DFT results

compound	symmetry	case	expt.	method	remark	result
GaAlBN3	P3m1, no. 156	pressure: 9 GPa	-	DFT (r2SCAN)	-	electron band mass 0.40 mₑ
MgY2C2	P-6m2, no. 187	-	-	DFT (r2SCAN)	-	atomic volume 18.4 Å³/atom
Cu2NiSn	Amm2, no. 38	under uniaxial strain of -2.4% in the [010] direction	-	DFT-PBEsol	-	mean density of states in a window of roughly ±0.2 eV centred on E_F 0.436 states/eV per atom; strain energy per atom 3.449 meV per atom; axial stress under uniaxial loading (tensile positive) -3.501 GPa
SnPtS4	P3m1, no. 156	-	-	hybrid DFT (HSE06)	-	theoretical min. direct gap 2.276 eV
Pb2HfSnO6	P4mm, no. 99	-	-	rSCAN	-	directional harmonic mean hole mass ⟨1/m_h*⟩⁻¹ 0.691 mₑ
zinc blende AlP	-	-	electronic permittivity = 7.5 (300 K), refractive index = 2.99 (zinc-blende, at 500 nm)	DFT (r2SCAN)	-	average ε_∞ 7.325; directionally averaged long-wavelength refractive index 2.706; birefringence Δn (n_e − n_o) 0.000
BaSrHfSnO6	F-43m, no. 216	under uniaxial strain of +0.75% in the [110] direction	-	HSE06@PBE	-	theoretical E_g 5.87 eV
AuAg2In	P3m1, no. 156	(11-20) biaxial strain, ε = +2.4%	-	DFT-PBE	doubtful	Fermi-surface average of v_F 9.918 10⁵ m/s; strain energy per atom 2.531 meV per atom
TaVS5	Pmm2, no. 25	pressure: 3 GPa	-	DFT-PBE	doubtful	magnetic moment 0.07 μB per atom
BeZnS2	P3m1, no. 156	-	-	r²SCAN+D3(BJ)	-	enthalpy of formation -1.11 eV per atom
BaCaGa4O8	Imm2	-	-	PBE+D3	-	theoretical min. direct gap 3.176 eV
MgCdHfGeO6	R3, no. 146	-	-	DFT-PBEsol	-	atomic volume 11.0 Å³/atom
InB5P6	Amm2, no. 38	-	-	optB88-vdW	-	enthalpy of formation 0.25 eV per atom
Al2SeS	P-6m2, no. 187	-	-	PBE+D3(BJ)	without LO-TO splitting	highest phonon wavenumber at q = 0 (without LO–TO splitting) 483 cm⁻¹
Ni5Zn2Al3	P4/mmm, no. 123	-	-	DFT-PBE	-	lattice constant a 2.864 angstrom; c-axis length 14.77 angstrom; volumetric mass density 6.925 g cm⁻³; mean nearest-neighbour (NN) spacing 2.493 angstrom; shortest Zn–X distance (X in the first shell) 2.512 angstrom; longest center-to-vertex distance in the Zn coordination polyhedron 2.972 angstrom
Hf2ZrSiO8	R3m	-	-	DFT-PBE	doubtful	directional harmonic mean hole mass ⟨1/m_h*⟩⁻¹ 1.421 mₑ
rock salt VN	-	constrained to the TiN lattice	-	DFT-PBEsol	-	magnetic moment 0.00 μB per atom
TiIrO4	I-4m2, no. 119	under uniaxial strain of -1% in the [110] direction	-	DFT-PBE	-	mean density of states in a window of roughly ±0.2 eV centred on E_F 0.590 states/eV per atom; strain energy per atom 0.517 meV per atom; axial stress under uniaxial loading (tensile positive) -1.402 GPa
cubic Ti2C	-	(001) biaxial strain, ε = +1%	-	DFT (LDA)	-	mean density of states in a window of roughly ±0.4 eV centred on E_F 0.540 states/eV per atom
TiRuSi	Pnma, no. 62	-	-	DFT-PBE	-	lattice constant a 6.101 angstrom; unit-cell edge length b 3.958 angstrom; c-axis length 7.242 angstrom; volumetric mass density 6.724 g cm⁻³; mean nearest-neighbour (NN) spacing 2.499 angstrom; shortest Ti–X distance (X in the first shell) 2.706 angstrom
Ga7AlP8	P-4m2, no. 115	(001) biaxial strain, ε = -1.2%	-	r²SCAN+D3(BJ)	-	directional harmonic mean hole mass ⟨1/m_h*⟩⁻¹ 0.251 mₑ; strain energy per atom 2.800 meV per atom; ⟨σ_∥⟩ (tension positive) -1.897 GPa
Ge2P2Te	-	atomically thin sheet, biaxially strained in plane by +1.2%	-	PW91	-	strain energy per atom 3.311 meV per atom; mean in-plane 2D stress (positive = tensile) 1.832 N/m
CdHgCl2Br2	P21/m	+1.6% uniaxial strain along [010]	-	PBE+D3(BJ)	-	lattice constant a 6.784 angstrom; unit-cell edge length b 4.034 angstrom; c-axis length 12.45 angstrom; volumetric mass density 5.396 g cm⁻³; mean nearest-neighbour (NN) spacing 2.663 angstrom; shortest Cd–X distance (X in the first shell) 2.648 angstrom
body-centered cubic Ti	-	-	density = 4.35 g/cm³ (β, high-temperature phase, first solid formed on freezing), a = 3.31 Å (bcc, high-temperature allotrope)	DFT-PBE	-	volumetric mass density 4.608 g cm⁻³; mean nearest-neighbour (NN) spacing 2.819 angstrom; lattice constant a 3.255 angstrom; Ti-site bond length averaged over the 8 nearest neighbours 2.819 angstrom
Ba5V3Mn2O15	P-3m1, no. 164	-	-	DFT (r2SCAN)	-	theoretical k-mesh bandgap (can be wider than the actual bandgap, values under 0.1 eV given as 0) 0.00 eV
Hf3TiO8	Cmmm	-	-	SevenNet-l3i5 (machine-learned potential)	-	atomic volume 10.5 Å³/atom
Sn2ZrPtS4Se4	-	atomically thin sheet, ΔL/L_0 = +3% along the in-plane direction orthogonal to a shortest lattice vector, other dimensions clamped	-	PBE0@PBE	-	ionization energy 6.77 eV
AlNbO4	P-4m2, no. 115	constrained to the ScNbO4 lattice	-	MACE-MPA-0 (machine-learned potential)	without LO-TO splitting	highest phonon wavenumber at q = 0 (without LO–TO splitting) 594 cm⁻¹
Ge5C3	P3m1, no. 156	pressure: 8 GPa	-	DFT (r2SCAN)	-	atomic volume 14.5 Å³/atom
L10 FeNi	P4/mmm	-2% uniaxial strain along [110]	unstrained Fe0.5Ni0.5 (alloy, Fm-3m): saturation moment per atom = 1.56 μB (single crystal, 300 K, disordered, volume magnetization)	DFT (r2SCAN)	-	magnetic moment 1.75 μB per atom
MnPTe3	C2/m, no. 12	(001) biaxial strain, ε = -2%	-	rev-vdW-DF2	-	magnetic moment 0.00 μB per atom
MoSeTe	P63mc, no. 186	-	-	PBE0	doubtful: it includes the strain energy of another functional's geometry	total-energy difference E − E(ordered P-6m2) -7.831 meV per atom